CoYSi2 (Cmcm) by r²SCAN (remark: not checked against measurements) -> Si-s fraction of the projected DOS at the Fermi energy 3 %, Si p-state weight in the summed PDOS at EF 23 %, Si d-orbital share of the PDOS at EF 2 %